[r2SCAN] MgZrNi4 [#216]: formation energy per atom = -0.38 eV per atom
[r2SCAN] NdReGe [P4/nmm]: formation energy per atom = -0.35 eV per atom
[SCAN] ordered Zr1.5Ti1.5Sn [#187], 1 + 1 superlattice: formation energy per atom = -0.35 eV per atom
[rMS-RPBEl] BaCaCu2AsSb [#51], 1 + 1 superlattice (remark: doubtful: it includes the strain energy of another functional's geometry): formation energy per atom = -0.70 eV per atom
[MS-PBEl] PrNi2In [#51] (remark: doubtful: it includes the strain energy of another functional's geometry): formation energy per atom = -0.45 eV per atom
[rVV10+SOC] YbPdPtPb [#123], 1 + 1 superlattice: formation energy per atom = -0.52 eV per atom
[r²SCAN+SOC] Ta4W2TiAl [#123], 1 + 1 superlattice: formation energy per atom = -0.08 eV per atom
[r2SCAN] NbMo4 [#87]: formation energy per atom = -0.08 eV per atom
[LDA] MoFePt2 [P4/mmm]: formation energy per atom = -0.26 eV per atom
[r²SCAN+D3(BJ)] La2AuZnSiGe [P-6m2], 1 + 1 superlattice (remark: doubtful: it includes the strain energy of another functional's geometry): formation energy per atom = -0.87 eV per atom
[PBEsol] Y2RuZnB [#123]: formation energy per atom = -0.25 eV per atom
[MACE-MPA-0 (machine-learned potential)] SrCaGe2N2 [#11], 2 + 2 superlattice: formation energy per atom = -0.64 eV per atom
[vdW-DF-C09] antiperovskite Lu3AlC (remark: doubtful: it includes the strain energy of another functional's geometry): formation energy per atom = -0.51 eV per atom
[PBEsol] Pd2AuZn [#123]: formation energy per atom = -0.33 eV per atom
[SevenNet-0 (machine-learned potential)] CuInSeS [P-4], 2 + 2 superlattice: formation energy per atom = -0.47 eV per atom
[r2SCAN] ordered AlAs0.5P0.5 [#187], 3 + 3 superlattice: formation energy per atom = -0.37 eV per atom